Calculated properties

crystal	symmetry	system	method	remark	result
RhAl	Pm-3m	carbon trapped by the aluminum vacancy, C with 1 Al and 4 Rh neighbors, incl. vacancy formation, μ_C from diamond, μ_Al from pure Al	RPBE on rescaled r2SCAN geometries	not checked against measurements	solution energy E_sol excluding zero-point energy 5.45 eV
Ag adatom on bare TaC(100)	-	adsorbed without reacting with the surface	r2SCAN+rVV10	this method missed its lab check	adsorption energy relative to the isolated gas-phase atom (positive = exothermic) 1.82 eV
C dangling bond back-bonded to three Si atoms near the interface of SiO2 on the polar (0001) and (000-1) faces of 4H-SiC	-	0.8 Å into the 4H-SiC from interface 2, the C face, (000-1), of 4H-SiC against SiO2, total charge 0, reaction: C• + H2O → C-OH + H	r²SCAN	one path at one site in one model; only H's modes are counted; not checked against measurements	ZPE correction to E_a,fwd with ordinary hydrogen (protium) -0.245 eV; zero-point correction to the forward migration or reaction barrier for ²H -0.173 eV; zero-point vibrational energy correction to the reverse activation barrier, ordinary hydrogen (¹H) 0.028 eV; zero-point vibrational energy correction to the reverse activation barrier, deuterium isotope 0.020 eV; ZPE correction to ΔE_rxn with ordinary hydrogen (protium) -0.273 eV; ΔZPE of reaction for D -0.193 eV
Nb on Mo's site in free-standing monolayer 2H-MoSe2	-	-	HSE	a lower bound, as the guest's own compounds aren't counted; not checked against measurements	formation energy of the neutral defect, Mo-rich, relative to body-centred cubic Nb -0.47 eV; formation energy of the neutral defect, Se-rich, relative to body-centred cubic Nb -2.78 eV
clean NiAl(110) slab	-	C atom (bonded to O and 2 C, and to Ni of the surface) of intact adsorbed acetone, surface coverage 1.08 nm⁻²	RPBE ΔSCF on r2SCAN+rVV10 geometries	not checked against measurements	core-level C 1s binding-energy shift (relative to C bonded to O and 2 C in gaseous acetone, after adding the adsorbate-free surface's work function) -4.02 eV
F-terminated m-HfO2(-111) (18.3 F nm⁻²)	-	reaction Hf* + 4 F* + 2 Sn(acac)2(g) → Hf vacancy + HfF2(acac)2(g) + 2 SnF(acac)(g) at a top Hf atom (originally bonded to already come out onto the surface, 6.3 Å from its site, and has 6 F), rebuilt surface geometry, in-plane cell area 1.31 nm²	HSE06-D3(BJ)//r2SCAN+rVV10	r2SCAN+rVV10 missed its lab check on which materials etch; the surface has many rebuilt forms, and lower ones may exist; the surface is metastable, as it has a lower form	overall energy of reaction per atom etched 1.63 eV
Pt lattice-matched in-plane to an Au(110) substrate	-	-	rev-vdW-DF2	the same calculation in r2SCAN+rVV10 missed its lab check on wetting	energy per atom to add ML 1, referenced to strain-free bulk metal (negative if wetting) 0.72 eV; Δγ for the first monolayer, bulk-metal reference 0.95 J m⁻²; energy per atom to bury the first monolayer beneath the top substrate layer -0.40 eV
the reaction Rh(CH2CHCH2)3* → Rh(CH2CHCH2)2* + CH2CHCH2* on Rh(111) precovered with 5.7 NH per nm²	-	1.57 nm² cell	harmonic transition-state theory on RPBE//rev-vdW-DF2	no saddle, and the path may rise further; may be too fast, as any rise to the separated fragments isn't counted; the reactant is unbound in this method, so this means little	log10 of the forward rate constant in s⁻¹ at 200 °C -3.4; log10 of the forward rate constant in s⁻¹ at 300 °C -0.6; log10 of the forward rate constant in s⁻¹ at 400 °C 1.4